Calculated properties

PBEsol run on Zn3Mg3S5Se [P1, triclinic], -2.4% [100] uniaxial strain finished: hole mass (harmonic mean over directions) = 0.548 m_e, energy relative to the unstrained cell = 2.472 meV/atom, uniaxial stress, positive in tension = -1.460 GPa
PBEsol run on Al2TiO5 (aluminum titanate) [Pnnm, orthorhombic] (remark: doubtful) finished: hole mass (harmonic mean over directions) = 3.898 m_e
rMGGAC run on CsCl-type strontium telluride, at p = 2 GPa finished: hole mass (harmonic mean over directions) = 0.295 m_e, median energy of the optical transitions = 5.465 eV
GLLB-SC run on Pb6STe5 [C2/m, monoclinic] (remark: doubtful) finished: hole mass (harmonic mean over directions) = 0.159 m_e
WC run on ZrO2 (zirconia) [P3_121, trigonal], at the lattice parameters of TiO2 finished: hole mass (harmonic mean over directions) = 2.468 m_e
MS0 run on CeOI2 [R3m, rhombohedral] finished: hole mass (harmonic mean over directions) = 0.554 m_e
AM05 run on magnesium beryllium cadmium telluride (MgBeCd2Te4) [P3m1, trigonal] finished: hole mass (harmonic mean over directions) = 0.307 m_e
PBEsol run on barium gallium selenide (BaGa2Se4) [Cccm, orthorhombic] finished: hole mass (harmonic mean over directions) = 0.604 m_e